Computed values

Q: What does rev-vdW-DF2 give for NH3 on Se's site in free-standing monolayer 2H-WSe2 (remark: the same atoms are lower as another defect; a lower bound, as the guest's own compounds aren't counted; not checked against measurements)?
A: The formation energy when neutral (W-rich, with N from N2 gas and H from H2 gas) is 0.97 eV and the formation energy when neutral (Se-rich, with N from N2 gas and H from H2 gas) is 1.71 eV.

Task: estimate the detailed balance with unit sticking on rev-vdW-DF2 result for AlH2Cp adsorbed on Al-terminated D023-ZrAl3(110) (remark: this method missed its lab check on binding energies).
Answer: log10 of the desorption rate constant in s⁻¹ (200 °C) -7.6, log10 of the desorption rate constant in s⁻¹ (300 °C) -3.2 and log10 of the desorption rate constant in s⁻¹ (400 °C) -0.1

Task: estimate the r2SCAN+rVV10 result for a freestanding ZrO₂ membrane with (100) faces and 6 cation layers, derived from the polar oIII polymorph (Pca2_1) (clean 1×2 slab, polar direction c, 1 V_O and 1 substitutional Zn on Zr sites per 51 Å² cell, dopants in cation layer 2 (surface = 1)) (remark: this method missed its lab check; the doped film is only metastable with the dopants in the middle; includes a rearrangement of a face with the dopants in the middle).
Answer: segregation energy from the film's middle (negative if favorable) -0.668 eV per Zn

Task: estimate the HSE06 result for a Ca dopant on a Sn site (Ca_Sn) in rutile tin(IV) oxide (most stable configuration of each charge state) (remark: the supercell may bias an open shell's anisotropy; not checked against measurements).
Answer: transition level above the valence band top at a hydrostatic volume change of -1.5% (0/-1) 0.891 eV, transition level above the valence band top at a hydrostatic volume change of +1.5% (0/-1) 0.900 eV, transition level above the valence band top at -2% biaxial strain in the (001) plane (0/-1) 0.890 eV, transition level above the valence band top at +2% biaxial strain in the (001) plane (0/-1) 0.916 eV, transition level above the valence band top at -1% strain under uniaxial stress along [100] (0/-1) 0.897 eV and transition level above the valence band top at +1% strain under uniaxial stress along [100] (0/-1) 0.898 eV

Q: What does RPBE on rescaled rev-vdW-DF2 geometries give for Rh in place of one Si atom 3.0 Å below the Co/Si-terminated CoSi(100) surface (remark: the same calculation in rev-vdW-DF2 missed its lab check on pure metals; the clean slab may be magnetic)?
A: The substitution energy (Rh taken from solid Rh, Si returned to solid Si) is 2.03 eV.

Task: estimate the r2SCAN+rVV10 on rev-vdW-DF2 geometries result for an ordered monolayer of the silanetriol C4H12O3Si (O-H* + R-Si(OH)3 → O-Si(OH)2R* + H2O, R = butyl) on hydroxylated monoclinic HfO2(001), with 7.6 bridging OH per nm² (3.79 molecules per nm², 1 per cell) (remark: not checked against measurements; the silanes aren't cross-linked).
Answer: reaction energy per molecule (from the uncoated surface and the gas, negative if favourable) -1.39 eV

Task: estimate the r2SCAN result for Ti diffusion via vacancies in trigonal niobium subnitride (P-31m, no. 162) (substitutional on the Nb site, paired with V_Nb) (remark: this method missed its lab check).
Answer: activation energy of diffusion at a fixed vacancy concentration 3.13 eV

Task: estimate the DD-PBE0 on HSE06 geometries result for a Ca–Ga defect pair (Ca_Al–Ga_Al) in wurtzite aluminium nitride (P6₃mc, no. 186) (charge +1, spin 1, about C1 symmetry, nucleus: Ca with 5 N at 2.16 to 2.86 Å, part of the defect, 2.22 Å from the atom with the most spin) (remark: the isotropic part lacks core polarization).
Answer: isotropic ⁴³Ca hyperfine coupling a -21.7 MHz and axial ⁴³Ca hyperfine coupling b (A∥ = a + 2b) 3.45 MHz

Task: estimate the r2SCAN+rVV10 result for the reaction SbCl3(g) → SbCl2* + Cl* (dissociative adsorption; SbCl2 goes to the Ge rest atom and Cl to the Ge adatom) at an adatom and the nearest rest atom (bare Ge and bare Ge) on clean germanium (111) surface with a 2×2 array of adatoms (surface supercell of 1.66 nm²) (remark: not checked against measurements).
Answer: adsorption energy before reaction (negative if bound) -0.74 eV and reaction energy (from the separated reactants to the product) -1.68 eV

Q: What does PW6B95-D3(BJ)//ωB97X-D3(BJ) give for the gas-phase abstraction Ru(C6H6)(chd) + Br → Ru(cyclo[CH2CHCHCHCHCH])(C6H6) + HBr (chd: 1,3-cyclohexadiene) (remark: the same calculation in ωB97M-V missed its lab check on activation energies; the saddle lies below the separated products)?
A: The activation enthalpy at 298 K (from separated reactants, doublet path) is -40.1 kJ/mol.

Q: What does rev-vdW-DF2//r2SCAN+rVV10 give for the reaction O-Ge(OMe)3* + Sb(SiMe3)3 → O-Ge(OMe)2(Sb(SiMe3)2)* + SiMe3(OMe) (ligand swap with a co-reactant; following O-H* + Ge(OMe)4 → O-Ge(OMe)3* + MeOH; the grafted Ge is bonded to one O of the surface) on OH-terminated α-cristobalite SiO₂(101), 4.9 single SiOH/nm² (surface supercell of 1.63 nm²) (remark: not checked against measurements)?
A: The activation barrier (from the adsorbed state) is 0.72 eV, the transition-state energy (relative to the separated reactants) is 0.06 eV, the reverse barrier (from the adsorbed products) is 1.80 eV and the overall barrier (largest rise from any state to a later one, desorption included) is 0.72 eV.

Q: What does HSE06 at r2SCAN's lattice give for a Si–Si defect pair (Si_Al–Si_Al) in θ-aluminium oxide (Cs geometry, charge q = 0)?
A: The mean distance from Si to 2 O neighbours (for the other of the defect's two Si) is 1.747 Å and the mean distance from Si to 2 O neighbours (for one of the defect's two Si) is 1.747 Å.

Q: What does r2SCAN+rVV10 give for the band of the symmetric Mo-N stretch of N bonded to two C and two Mo (mixed with the torsion of CH3 bonded to N; motion of the slab's own bonds; one mode per cell) at the reacting site after the step SiMe3(NMe2) → SiMe3* + NMe2* on Mo(110), with half a layer of O in threefold hollows (2×1) (1.1 nm² cell) (remark: the product may have lower forms; less sure, as it couples to atoms that were held)?
A: The share of the named motion in the band is 34 %.

Q: What does r2SCAN give for silicon occupying an arsenic lattice site near the interface of Al₂O₃ on As-terminated In₀.₅Ga₀.₅As(001) (3.8 Å below the upper Al₂O₃/As-terminated In₀.₅Ga₀.₅As(001) interface (interface 1), in the In₀.₅Ga₀.₅As) (remark: one site in one model; shallow levels aren't counted)?
A: The stable charge across the gap of In0.5Ga0.5As is -1 e.

Q: What does r2SCAN on r2SCAN+rVV10 geometries give for a surface In atom (bonded to 5 O; 1.5 Å below the adsorbate-free surface's top heavy atom) beside the adsorbed product of the step O-GaEt2* + H2O → O-GaEt(OH)* + C2H6 (earlier: GaEt3 binds at O-H and loses Et as C2H6) on hydroxylated bixbyite In2O3(111), with 3.4 bridging OH per nm² (coverage 0.56 per nm²) (remark: the product may have lower forms)?
A: The Bader charge of In (ground state) is 1.88 e and the Bader charge of In (with the core hole, counting its charge) is 2.28 e.

Q: What does PBE0-D3(BJ)/SMD//B3LYP-D4 give for the aqueous oxidation of the Ge-H bond of Ge(GeH3)3-H (a cluster model of germanium) by H2O2 with F⁻ (one-step oxidation by 1 molar preassociated etchant with 3 added explicit waters) (remark: this method missed its lab check; B3LYP-D4 and ωB97M-V disagree, so the saddle may be misplaced; ωB97M-V's barriers for Ge and SiGe are far above those from measured etch rates)?
A: The Gibbs energy barrier at 25 °C (largest rise from the reactants or any minimum reached first) is 124.7 kJ/mol and the log10 of the Eyring rate per bond in s⁻¹ (25 °C, 1 mol/L of preassociated etchant) is -9.1.